- monoclinic Sr3NiScO6 in #15: r²SCAN+U rms displacement of Sc along the a axis at 298 K 0.061 Å, Sc rms displacement from equilibrium along b, ⟨u_b²⟩^(1/2), at 298 K 0.068 Å, square root of the c-axis mean-square displacement (MSD) of Sc at 298 K 0.064 Å, rms displacement of O along the a axis at 298 K 0.078 Å, O rms displacement from equilibrium along b, ⟨u_b²⟩^(1/2), at 298 K 0.083 Å, square root of the c-axis mean-square displacement (MSD) of O at 298 K 0.080 Å
- tetragonal YRu2Ge2 in #139: DFT (r2SCAN) square root of the c-axis mean-square displacement (MSD) of Y at 298 K 0.095 Å, rms vibrational amplitude of yttrium in a direction perpendicular to c at 298 K 0.086 Å, square root of the c-axis mean-square displacement (MSD) of Ru at 298 K 0.077 Å, rms vibrational amplitude of ruthenium in a direction perpendicular to c at 298 K 0.061 Å, square root of the c-axis mean-square displacement (MSD) of Ge at 298 K 0.073 Å, rms vibrational amplitude of germanium in a direction perpendicular to c at 298 K 0.068 Å
- orthorhombic Gd5Lu3O12 in #24: DFT (r2SCAN) rms displacement of Gd along the a axis at 298 K 0.063 Å, Gd rms displacement from equilibrium along b, ⟨u_b²⟩^(1/2), at 298 K 0.063 Å, square root of the c-axis mean-square displacement (MSD) of Gd at 298 K 0.063 Å, rms displacement of Lu along the a axis at 298 K 0.064 Å, Lu rms displacement from equilibrium along b, ⟨u_b²⟩^(1/2), at 298 K 0.064 Å, square root of the c-axis mean-square displacement (MSD) of Lu at 298 K 0.063 Å
- orthorhombic DyWB4 in #55: DFT (r2SCAN) rms displacement of Dy along the a axis at 298 K 0.052 Å, Dy rms displacement from equilibrium along b, ⟨u_b²⟩^(1/2), at 298 K 0.052 Å, square root of the c-axis mean-square displacement (MSD) of Dy at 298 K 0.050 Å, rms displacement of W along the a axis at 298 K 0.041 Å, W rms displacement from equilibrium along b, ⟨u_b²⟩^(1/2), at 298 K 0.041 Å, square root of the c-axis mean-square displacement (MSD) of W at 298 K 0.042 Å
- hexagonal Zr5Sb3As in #193: DFT (r2SCAN) square root of the c-axis mean-square displacement (MSD) of Zr at 298 K 0.081 Å, rms vibrational amplitude of zirconium in a direction perpendicular to c at 298 K 0.074 Å, square root of the c-axis mean-square displacement (MSD) of Sb at 298 K 0.080 Å, rms vibrational amplitude of antimony in a direction perpendicular to c at 298 K 0.069 Å, square root of the c-axis mean-square displacement (MSD) of As at 298 K 0.082 Å, rms vibrational amplitude of arsenic in a direction perpendicular to c at 298 K 0.073 Å
- orthorhombic KNd2CuS4 in #63: DFT (r2SCAN) rms displacement of Cu along the a axis at 298 K 0.132 Å, Cu rms displacement from equilibrium along b, ⟨u_b²⟩^(1/2), at 298 K 0.120 Å, square root of the c-axis mean-square displacement (MSD) of Cu at 298 K 0.103 Å, rms displacement of S along the a axis at 298 K 0.088 Å, S rms displacement from equilibrium along b, ⟨u_b²⟩^(1/2), at 298 K 0.098 Å, square root of the c-axis mean-square displacement (MSD) of S at 298 K 0.106 Å
- Ti3InO in Cmcm: DFT (r2SCAN) rms displacement of Ti along the a axis at 298 K 0.068 Å, Ti rms displacement from equilibrium along b, ⟨u_b²⟩^(1/2), at 298 K 0.071 Å, square root of the c-axis mean-square displacement (MSD) of Ti at 298 K 0.071 Å, rms displacement of In along the a axis at 298 K 0.077 Å, In rms displacement from equilibrium along b, ⟨u_b²⟩^(1/2), at 298 K 0.069 Å, square root of the c-axis mean-square displacement (MSD) of In at 298 K 0.072 Å
- monoclinic K2NaBP2 in #12: r²SCAN+rVV10 rms displacement of B along the a axis at 298 K 0.146 Å, B rms displacement from equilibrium along b, ⟨u_b²⟩^(1/2), at 298 K 0.122 Å, square root of the c-axis mean-square displacement (MSD) of B at 298 K 0.129 Å, rms displacement of P along the a axis at 298 K 0.155 Å, P rms displacement from equilibrium along b, ⟨u_b²⟩^(1/2), at 298 K 0.157 Å, square root of the c-axis mean-square displacement (MSD) of P at 298 K 0.141 Å
- Cr2TiS4 in C2/m: DFT (r2SCAN) rms displacement of Cr along the a axis at 298 K 0.075 Å, Cr rms displacement from equilibrium along b, ⟨u_b²⟩^(1/2), at 298 K 0.073 Å, square root of the c-axis mean-square displacement (MSD) of Cr at 298 K 0.070 Å, rms displacement of Ti along the a axis at 298 K 0.073 Å, Ti rms displacement from equilibrium along b, ⟨u_b²⟩^(1/2), at 298 K 0.080 Å, square root of the c-axis mean-square displacement (MSD) of Ti at 298 K 0.080 Å
- Y3BiO7 in P-1: DFT (r2SCAN) rms displacement of O along the a axis at 298 K 0.080 Å, O rms displacement from equilibrium along b, ⟨u_b²⟩^(1/2), at 298 K 0.083 Å, square root of the c-axis mean-square displacement (MSD) of O at 298 K 0.087 Å
- tetragonal Sc2P3N7 in #113: DFT (r2SCAN) square root of the c-axis mean-square displacement (MSD) of Sc at 298 K 0.066 Å, rms vibrational amplitude of scandium in a direction perpendicular to c at 298 K 0.069 Å, square root of the c-axis mean-square displacement (MSD) of P at 298 K 0.052 Å, rms vibrational amplitude of phosphorus in a direction perpendicular to c at 298 K 0.051 Å, square root of the c-axis mean-square displacement (MSD) of N at 298 K 0.063 Å, rms vibrational amplitude of nitrogen in a direction perpendicular to c at 298 K 0.072 Å
- rhombohedral Ba7Bi(BO3)6 in #148: DFT (r2SCAN) square root of the c-axis mean-square displacement (MSD) of O at 298 K 0.110 Å, rms vibrational amplitude of oxygen in a direction perpendicular to c at 298 K 0.124 Å
- BaB2S4 in Cc: DFT (r2SCAN) rms displacement of Ba along the a axis at 298 K 0.147 Å, Ba rms displacement from equilibrium along b, ⟨u_b²⟩^(1/2), at 298 K 0.132 Å, square root of the c-axis mean-square displacement (MSD) of Ba at 298 K 0.118 Å, rms displacement of B along the a axis at 298 K 0.120 Å, B rms displacement from equilibrium along b, ⟨u_b²⟩^(1/2), at 298 K 0.111 Å, square root of the c-axis mean-square displacement (MSD) of B at 298 K 0.095 Å
- α-NaMnO2 in C2/m: r²SCAN+U rms displacement of Na along the a axis at 298 K 0.097 Å, Na rms displacement from equilibrium along b, ⟨u_b²⟩^(1/2), at 298 K 0.090 Å, square root of the c-axis mean-square displacement (MSD) of Na at 298 K 0.093 Å, rms displacement of Mn along the a axis at 298 K 0.078 Å, Mn rms displacement from equilibrium along b, ⟨u_b²⟩^(1/2), at 298 K 0.055 Å, square root of the c-axis mean-square displacement (MSD) of Mn at 298 K 0.079 Å
- orthorhombic VS (vanadium(II) sulfide) in #63: DFT (r2SCAN) rms displacement of V along the a axis at 298 K 0.078 Å, V rms displacement from equilibrium along b, ⟨u_b²⟩^(1/2), at 298 K 0.074 Å, square root of the c-axis mean-square displacement (MSD) of V at 298 K 0.072 Å, rms displacement of S along the a axis at 298 K 0.070 Å, S rms displacement from equilibrium along b, ⟨u_b²⟩^(1/2), at 298 K 0.070 Å, square root of the c-axis mean-square displacement (MSD) of S at 298 K 0.074 Å
- CrZrTaO6 in P42nm: r²SCAN+U square root of the c-axis mean-square displacement (MSD) of Cr at 298 K 0.051 Å, rms vibrational amplitude of chromium in a direction perpendicular to c at 298 K 0.058 Å, square root of the c-axis mean-square displacement (MSD) of Zr at 298 K 0.057 Å, rms vibrational amplitude of zirconium in a direction perpendicular to c at 298 K 0.076 Å, square root of the c-axis mean-square displacement (MSD) of Ta at 298 K 0.053 Å, rms vibrational amplitude of tantalum in a direction perpendicular to c at 298 K 0.064 Å
- 6H-CaAlSi: DFT (r2SCAN) square root of the c-axis mean-square displacement (MSD) of Ca at 298 K 0.095 Å, rms vibrational amplitude of calcium in a direction perpendicular to c at 298 K 0.105 Å, square root of the c-axis mean-square displacement (MSD) of Al at 298 K 0.200 Å, rms vibrational amplitude of aluminum in a direction perpendicular to c at 298 K 0.079 Å, square root of the c-axis mean-square displacement (MSD) of Si at 298 K 0.130 Å, rms vibrational amplitude of silicon in a direction perpendicular to c at 298 K 0.078 Å
- rhombohedral Ba7Rh(BO3)6 in #148: DFT (r2SCAN) square root of the c-axis mean-square displacement (MSD) of O at 298 K 0.100 Å, rms vibrational amplitude of oxygen in a direction perpendicular to c at 298 K 0.108 Å
- tetragonal Ca3Cu2O4Br2 in #139: r²SCAN+rVV10 square root of the c-axis mean-square displacement (MSD) of Br at 298 K 0.105 Å, rms vibrational amplitude of bromine in a direction perpendicular to c at 298 K 0.106 Å
- K2S2O5 in P21/m: DFT (r2SCAN) rms displacement of O along the a axis at 298 K 0.167 Å, O rms displacement from equilibrium along b, ⟨u_b²⟩^(1/2), at 298 K 0.183 Å, square root of the c-axis mean-square displacement (MSD) of O at 298 K 0.193 Å
- K2SO4 in Pnma: DFT (r2SCAN) rms displacement of O along the a axis at 298 K 0.147 Å, O rms displacement from equilibrium along b, ⟨u_b²⟩^(1/2), at 298 K 0.151 Å, square root of the c-axis mean-square displacement (MSD) of O at 298 K 0.148 Å
- rhombohedral Ho3ScO6 in #148: DFT (r2SCAN) square root of the c-axis mean-square displacement (MSD) of Ho at 298 K 0.064 Å, rms vibrational amplitude of holmium in a direction perpendicular to c at 298 K 0.059 Å, square root of the c-axis mean-square displacement (MSD) of Sc at 298 K 0.066 Å, rms vibrational amplitude of scandium in a direction perpendicular to c at 298 K 0.063 Å, square root of the c-axis mean-square displacement (MSD) of O at 298 K 0.078 Å, rms vibrational amplitude of oxygen in a direction perpendicular to c at 298 K 0.072 Å
- rhombohedral Ba3MgIrO6 in #167: DFT (r2SCAN) square root of the c-axis mean-square displacement (MSD) of Ba at 298 K 0.081 Å, rms vibrational amplitude of barium in a direction perpendicular to c at 298 K 0.080 Å, square root of the c-axis mean-square displacement (MSD) of Mg at 298 K 0.076 Å, rms vibrational amplitude of magnesium in a direction perpendicular to c at 298 K 0.087 Å, square root of the c-axis mean-square displacement (MSD) of Ir at 298 K 0.056 Å, rms vibrational amplitude of iridium in a direction perpendicular to c at 298 K 0.061 Å
- monoclinic IrP2 (iridium diphosphide) in #14: DFT (r2SCAN) rms displacement of Ir along the a axis at 298 K 0.045 Å, Ir rms displacement from equilibrium along b, ⟨u_b²⟩^(1/2), at 298 K 0.044 Å, square root of the c-axis mean-square displacement (MSD) of Ir at 298 K 0.044 Å, rms displacement of P along the a axis at 298 K 0.055 Å, P rms displacement from equilibrium along b, ⟨u_b²⟩^(1/2), at 298 K 0.053 Å, square root of the c-axis mean-square displacement (MSD) of P at 298 K 0.054 Å
- BaCa2Sb2 in P-3m1: r²SCAN+rVV10 square root of the c-axis mean-square displacement (MSD) of Ba at 298 K 0.111 Å, rms vibrational amplitude of barium in a direction perpendicular to c at 298 K 0.118 Å, square root of the c-axis mean-square displacement (MSD) of Ca at 298 K 0.118 Å, rms vibrational amplitude of calcium in a direction perpendicular to c at 298 K 0.114 Å, square root of the c-axis mean-square displacement (MSD) of Sb at 298 K 0.113 Å, rms vibrational amplitude of antimony in a direction perpendicular to c at 298 K 0.107 Å
- rhombohedral InSbTe3 in #160: r²SCAN+rVV10 square root of the c-axis mean-square displacement (MSD) of In at 298 K 0.164 Å, rms vibrational amplitude of indium in a direction perpendicular to c at 298 K 0.130 Å, square root of the c-axis mean-square displacement (MSD) of Sb at 298 K 0.135 Å, rms vibrational amplitude of antimony in a direction perpendicular to c at 298 K 0.113 Å, square root of the c-axis mean-square displacement (MSD) of Te at 298 K 0.125 Å, rms vibrational amplitude of tellurium in a direction perpendicular to c at 298 K 0.116 Å
- orthorhombic DyAsSe in #62: DFT (r2SCAN) rms displacement of Dy along the a axis at 298 K 0.083 Å, Dy rms displacement from equilibrium along b, ⟨u_b²⟩^(1/2), at 298 K 0.071 Å, square root of the c-axis mean-square displacement (MSD) of Dy at 298 K 0.072 Å, rms displacement of As along the a axis at 298 K 0.084 Å, As rms displacement from equilibrium along b, ⟨u_b²⟩^(1/2), at 298 K 0.083 Å, square root of the c-axis mean-square displacement (MSD) of As at 298 K 0.081 Å
- beta-osmium tetraphosphide: DFT (r2SCAN) rms displacement of Os along the a axis at 298 K 0.047 Å, Os rms displacement from equilibrium along b, ⟨u_b²⟩^(1/2), at 298 K 0.047 Å, square root of the c-axis mean-square displacement (MSD) of Os at 298 K 0.048 Å, rms displacement of P along the a axis at 298 K 0.058 Å, P rms displacement from equilibrium along b, ⟨u_b²⟩^(1/2), at 298 K 0.058 Å, square root of the c-axis mean-square displacement (MSD) of P at 298 K 0.058 Å
- monoclinic Na4MgGe2Se6 in #5: DFT (r2SCAN) rms displacement of Ge along the a axis at 298 K 0.095 Å, Ge rms displacement from equilibrium along b, ⟨u_b²⟩^(1/2), at 298 K 0.102 Å, square root of the c-axis mean-square displacement (MSD) of Ge at 298 K 0.104 Å, rms displacement of Se along the a axis at 298 K 0.119 Å, Se rms displacement from equilibrium along b, ⟨u_b²⟩^(1/2), at 298 K 0.116 Å, square root of the c-axis mean-square displacement (MSD) of Se at 298 K 0.116 Å
- orthorhombic Ca2Pb (dicalcium plumbide) in #62: DFT (r2SCAN) rms displacement of Ca along the a axis at 298 K 0.139 Å, Ca rms displacement from equilibrium along b, ⟨u_b²⟩^(1/2), at 298 K 0.129 Å, square root of the c-axis mean-square displacement (MSD) of Ca at 298 K 0.123 Å, rms displacement of Pb along the a axis at 298 K 0.134 Å, Pb rms displacement from equilibrium along b, ⟨u_b²⟩^(1/2), at 298 K 0.110 Å, square root of the c-axis mean-square displacement (MSD) of Pb at 298 K 0.111 Å
- rhombohedral Rb4La3YS8 in #166: r²SCAN+rVV10 square root of the c-axis mean-square displacement (MSD) of Rb at 298 K 0.113 Å, rms vibrational amplitude of rubidium in a direction perpendicular to c at 298 K 0.134 Å, square root of the c-axis mean-square displacement (MSD) of La at 298 K 0.103 Å, rms vibrational amplitude of lanthanum in a direction perpendicular to c at 298 K 0.083 Å, square root of the c-axis mean-square displacement (MSD) of Y at 298 K 0.100 Å, rms vibrational amplitude of yttrium in a direction perpendicular to c at 298 K 0.085 Å
- monoclinic MgTiW(PO4)3 in #9: r²SCAN+U rms displacement of Mg along the a axis at 298 K 0.078 Å, Mg rms displacement from equilibrium along b, ⟨u_b²⟩^(1/2), at 298 K 0.106 Å, square root of the c-axis mean-square displacement (MSD) of Mg at 298 K 0.091 Å, rms displacement of Ti along the a axis at 298 K 0.067 Å, Ti rms displacement from equilibrium along b, ⟨u_b²⟩^(1/2), at 298 K 0.075 Å, square root of the c-axis mean-square displacement (MSD) of Ti at 298 K 0.070 Å